Computed values

hybrid DFT (HSE06) gives near-interfacial H_i defect in an a-Al2O3/a-InGaZn4O7 stack (distance to interface 2 = 1.5 Å, in a-Al2O3, CN(O) = 1 at q = +1, CN(In) = 2 at q = -1) (remark: one site in one model; one charge is only metastable; its depth differs with its charge; this method missed its lab check) a transition level above valence band of amorphous InGaZn4O7 (+1/-1) of 3.33 eV, a transition level below conduction band of amorphous InGaZn4O7 (+1/-1) of -0.86 eV, a transition level above valence band of amorphous Al2O3 (+1/-1) of 3.35 eV and a transition level below conduction band of amorphous Al2O3 (+1/-1) of 2.09 eV.
TASK predicts that an O vacancy with added 2 H near the interface of amorphous HfO2 on amorphous InGaZn4O7 (0.2 Å into the amorphous HfO2 from interface 1) (remark: one site in one model; a metastable level in HSE06; the same calculation in HSE06 missed its lab check) has a transition level above valence band of amorphous InGaZn4O7 (+1/0) of 0.40 eV.